DFT results

LDA run on CsRb3H4Po4 (space group Imm2) finished: atomic volume = 32.0 Å³/atom